First-principles data

LDA gives Al2GaP2As [Cm, No. 8] a hole mass (harmonic mean over directions) of 0.247 m_e.